Simulation summary

Calculations on the addition of H₂O to [GeCl₃(OH)₂]⁻ with loss of H⁺ to form [GeCl₃(OH)₃]²⁻ in aqueous media with r2SCAN-D4/SMD//B3LYP-D4 with 12 explicit outer waters (remark: the same calculation in ωB97M-V/SMD missed its lab check; the method's mean absolute error on like measurements is 2.6 log units) yield an acid dissociation exponent at 25 °C of 4.5.
Calculations on GaMe3 adsorbed on Si(111), with one H on each top Si atom (coverage 0.87 per nm², intact) with rev-vdW-DF2//r2SCAN+rVV10 (remark: not checked against measurements) yield an adsorption energy E_ads (negative = exothermic) of -0.38 eV.
Calculations on SiH2(NEt2)2 adsorbed on amorphous Si3N4 with 4.3 NH2 and 4.3 NH per nm² (coverage 0.43 per nm², intact) with r2SCAN+rVV10 (remark: one small patch, and a learned potential made the glass; the surface is metastable, as it has a lower form) yield a min. d(H···N), H-bond with surface N-H as the donor of 2.16 Å and a largest Δd(Si-N) on adsorption of 0.018 Å.
With harmonic transition-state theory on RPBE//rev-vdW-DF2, we obtain for CHCHC(ads) → CHC(ads) + CH(ads) on IrSi(011) with Si termination, axes b < a < c (remark: the barrier may be far too high, as the path may not begin at the reactant's lowest pose) a log10 k_fwd (s⁻¹) at 200 °C of -6.6, a log10 k_fwd (s⁻¹) at 300 °C of -3.1, a log10 k_fwd (s⁻¹) at 400 °C of -0.7 and a 300 °C reverse rate constant per site at unit coverages, log10(k/s⁻¹) of 8.9.
With DD-PBE0, we obtain for H_i in low-density a-InGaZnO₄ (ρ = 4.75 g/cm³) (168-atom sample no. 5, Fermi level at the conduction band minimum, against ½H2) (remark: a learned potential made the glass; the activation energy is too high, to judge by measurements) a ΔE_f(min) + ΔE_m(long-range) for charge state +1 of 1.36 eV.
With ωB97M-V/SMD//B3LYP-D4, we obtain for the first intermediate in the aqueous cleavage of the Si-Si bond of SiH2(OH)-Si(OH)3 (a cluster model of silicon) by water (3 further explicit waters, in pure water, associative path; at this point: adduct) a Si-Si Wiberg bond order (bond to the leaving group) of 0.85, an IAO net charge q(Si) of the central atom of 0.83 e and an IAO charge on the leaving Si of 1.45 e.
With ωB97M-V//PBE0-D3(BJ), we obtain for gaseous Ru(CO)4 (10 Pa in 100 Pa of N2) (remark: not checked against measurements) a lg of the equilibrium fraction of formula units occurring as monomers at 100 °C of -7.7, a lg of the equilibrium fraction of formula units occurring as monomers at 200 °C of -4.0, a lg of the equilibrium fraction of formula units occurring as monomers at 300 °C of -1.6 and a lg of the equilibrium fraction of formula units occurring as monomers at 400 °C of 0.0.
Calculations on Cu on Ge's site in α-GeSe in Pnma (with the pure elements as reservoirs) with HSE06 hybrid DFT (remark: not checked against measurements) yield a defect formation energy at mid-gap of -0.09 eV, a defect charge state q (E_F at midgap) of -1 e, an E_f(q = 0, E_F = E_VBM) of 0.54 eV and an E_f(q = -1, E_F = E_VBM) of 0.59 eV.
Calculations on C-site Si near the boundary between SiO₂ and polar-face 4H-SiC (0.4 Å into the 4H-SiC from interface 2, the C face, (000-1), of 4H-SiC against SiO2, at a site bonded to 4 Si) with HSE06 hybrid DFT (remark: one site in one model; one charge is only metastable; includes a wider rearrangement of the stack; this method missed its lab check; includes rebonding) yield a Franck–Condon level for +2 → +1 above the valence band top of 4H-SiC of 1.61 eV, a Franck-Condon relaxation energy in charge state +1 after the vertical transition from +2 of 2.66 eV and an offset ΔQ of the potential energy minima in the configuration coordinate diagram, +2/+1 of 12.0 amu^½ Å.
Calculations on yttrium ad-atom on a free-standing single sheet of hexagonal BN with HSE06 hybrid DFT (remark: the electrons may not be bound; the conduction band edge is a weakly bound state; such values missed their lab check) yield an acceptor level (0/1-) below E_c of 0.33 eV.
With harmonic transition-state theory on rev-vdW-DF2, we obtain for the reaction OH* → H* + O* on Si-terminated PtSi(011) (axes b < a < c) (remark: this method missed its lab check on barriers) a log10 k_fwd (s⁻¹) at 200 °C of -2.8, a log10 k_fwd (s⁻¹) at 300 °C of -0.2 and a log10 k_fwd (s⁻¹) at 400 °C of 1.7.
With PBEsol ΔSCF on r2SCAN+rVV10 geometries, we obtain for a C atom (bonded to 3 H and C; one of 2 alike) of intact adsorbed iPrOH on adsorbate-free Ru (0001) facet (coverage 0.99 per nm²) (remark: not checked against measurements) a core-level C 1s binding-energy shift (relative to C bonded to 3 H and C in gaseous iPrOH, after adding the adsorbate-free surface's work function) of -1.07 eV.
With a mean-field microkinetic model on rev-vdW-DF2 (worse than guessing on published processes), we obtain for thermal ALD of Al₃Sc on Al/Sc-terminated Al₃Sc(111) using ScBr₃ and then Al(C₂H₅)₃ (doses: 10 Pa for 2 s then 100 Pa for 10 s, with 5 s purges) (remark: this model missed its lab check; the cycles deposit an excess of the co-reactant's metal, with solid C favoured; growth may be false, as a reactant would probably just condense) a net Al growth per cycle at 100 °C of 1.7 atoms/nm² and a net Sc growth per cycle at 100 °C of 0.00 atoms/nm².
Calculations on a 5-atom Mo cluster on bare monoclinic HfO2(-111) (lowest form found, unreacted with the surface) with rev-vdW-DF2 (remark: the same calculation in r2SCAN+rVV10 missed its lab check) yield an excess energy per atom relative to the bulk metal of 2.37 eV, an E_b/n relative to isolated gas-phase atoms (positive = bound) of 4.39 eV and an energy required to break up into separate 3- and 2-atom clusters on the surface of 2.99 eV.
Calculations on the reaction O-H* + Hf(OMe)4 → O-Hf(OMe)3* + MeOH (first ligand exchange) on hydroxylated α-Al2O3(0001), with 15.3 bridging OH per nm² (1.37 nm² cell) with r2SCAN+rVV10 yield an interatomic distance of the newly created Hf-O bond in the reaction product of 2.05 Å.
With LAK on r2SCAN geometries, we obtain for an In atom (bonded to 6 O; 3.89 Å from the defect) at an O vacancy (charge +2; the missing O was bonded to 4 In; nearest metals In at 2.5 Å, In at 2.6 Å, In at 2.6 Å, In at 2.8 Å and In at 3.3 Å) in non-crystalline In₂O₃ (remark: such values missed their lab check, which had only other elements; a learned potential made the glass; the sign means little, as η is near 1) a QCC C_Q for In-115 of 57 MHz.
Calculations on non-polar orthorhombic (Pbcn) HfO2 with Al on 12.5% of the cation sites and compensating vacancies on 3.12% of the O sites, with the dopants filling adjacent cation planes in turn, normal to the polar phase's c axis (stress-free, Hf28Al4O62 cell) with HSE06 on r2SCAN+rVV10 geometries (remark: not checked against measurements) yield a calculated E_gap (counting any defect levels) of 5.56 eV.
With B3LYP-D4/C-PCM, we obtain for In-P bond breaking by acid hydrolysis (H₃O⁺, aqueous) in the In(OH)₂(H₂O)-PH₂ cluster model of InP (3 further explicit waters, etchant at 1 mol/L, hydrolysis) (remark: this method missed its lab check; the metal has fewer neighbors than in many solids, so may react far more easily than its film; the metal may hold too few waters; ωB97M-V's barriers on metals are below measured ones) a Gibbs free energy rise ΔG (25 °C, between the two barrier-defining points of ωB97M-V) of 85.7 kJ/mol.
Calculations on a C atom (bonded to 2 F and C, and to Si of the surface; one of 2 alike) of intact adsorbed hexafluorobutadiene on clean NiSi(010) (Pnma setting, b the shortest axis) (coverage 0.89 per nm²) with PBEsol ΔSCF on r2SCAN+rVV10 geometries (remark: not checked against measurements; the thin slab distorts; the surface is metastable, as it has a lower form; at best metastable, as a reacted form is lower) yield a binding-energy shift ΔE_B of the C 1s level from that of C bound to 2 F and one C in gaseous C₄F₆ after addition of the adsorbate-free surface's work function φ of -2.96 eV.
Calculations on Hᵢ in metallic silver in Fm3̄m with LAK + defect scattering theory yield a residual resistivity per atomic percent in the dilute limit of 2.81 μΩ cm per at.%.
With r2SCAN-D4//PBE0-D3(BJ), we obtain for the gas-phase reaction MoO2Cl2(PMe3) → MoO2Cl2 + PMe3 (remark: this method missed its lab check) a bond dissociation enthalpy at 298 K of 97.2 kJ/mol.
Calculations on randomly distributed O interstitials in copper in Fm3̄m (12.0 per 100 lattice sites) with GGA-PBEsol yield a root-mean-square displacement of atoms from their ideal lattice positions of 0.21 Å, a largest principal strain against the perfect crystal at equal volume (in any cell, uncertain by up to 2 points) of 1.4 % and an average number of copper atoms coordinating an interstitial of 5.9.
With PBE0-D3(BJ)//ωB97X-D3(BJ), we obtain for gaseous COF2 (name: carbonyl fluoride) an IE_v of 13.40 eV and an IE_ad of 12.72 eV.
With r2SCAN-D4//PBE0-D3(BJ), we obtain for the gas-phase reaction Ti(NMe2)3(O2CH) → Ti(NMe2)3 + O2CH (remark: not checked against measurements) a bond dissociation enthalpy at 298 K of 464.5 kJ/mol.
With r2SCAN with HSE06 band edges, we obtain for Sn_{Si} in zinc-blende carborundum (in the growth that favours it most, with chemical potentials relative to the elements of 0 eV for Sn and -0.59 eV for Si) (remark: not checked against measurements) an E_f(q = 0, E_F = E_VBM) of 2.45 eV and a defect formation energy at mid-gap of 2.45 eV.
Calculations on an O atom (bonded to 1 In and 3 Zn; 2.86 Å from the defect) at interstitial H (charge -1; as H on metal; nearest metals Zn at 1.7 Å, Zn at 1.8 Å, Zn at 2.2 Å, Zn at 2.7 Å and Zn at 2.9 Å) in amorphous phase of In-Ga-Zn-O with 1:1:4 cation stoichiometry with LAK on r2SCAN geometries (remark: such values missed their lab check; a learned potential made the glass; usually not the lowest form at this charge) yield a nuclear quadrupole coupling constant C_Q of ¹⁷O of -3.22 MHz.
With RPBE//rev-vdW-DF2, we obtain for Mo(C6H6) adsorbed on Mo(111) (remark: the same calculation in rev-vdW-DF2 missed its lab check) a formation energy w.r.t. Mo(s) + CH₄(g) + H₂(g) of 5.90 eV.
Calculations on H₂ adspecies on the Si termination of Mo₃Si(110) with rev-vdW-DF2 (remark: this method missed its lab check) yield an E_ads (negative if bound) of -0.38 eV.
With HSE06 hybrid DFT, we obtain for the (B_{Si} + Ge_{Si}) complex in quartz (silicon(IV) oxide) in P3₂21 (charge 0, spin 1/2, about C1 symmetry, nucleus: Si with 4 O at 1.61 to 1.62 Å, 3.92 Å from the atom with the most spin) (remark: the isotropic part lacks core polarization) an eigenvalue of A(²⁹Si) closest to zero of 0.06 MHz, a ²⁹Si principal hyperfine coupling constant (intermediate in magnitude) of 0.77 MHz and a ²⁹Si A-tensor eigenvalue of greatest magnitude of 0.83 MHz.
Calculations on the aqueous cleavage of the Si-N bond of Si(OH)3-NH2 (a cluster model of silicon nitride) by water (3 further explicit waters, in pure water, associative path) with B3LYP-D4/C-PCM (remark: this method missed its lab check; ωB97M-V's Si-N barriers are far below those from measured etch rates) yield a Gibbs free energy rise ΔG (25 °C, between the two barrier-defining points of ωB97M-V) of 51.8 kJ/mol.
With LAK + Landauer transport, we obtain for the Σ53 (6-41)[11-2] symmetric tilt grain boundary in fcc Al (remark: the same calculation in r2SCAN missed its lab check) an AR of 0.399 fΩ m², an average reflection probability R of 35.2 % and a Landauer–Büttiker conductance per unit area of 0.8826 ×10¹⁵ S/m².
With r2SCAN-D4//ωB97X-D3(BJ), we obtain for H⁻ production by DEA to gas-phase HONO with NO₂ as the neutral fragment (parent molecule: nitrous acid) (remark: not checked against measurements) a thermodynamic threshold (T = 0 K) of 2.28 eV.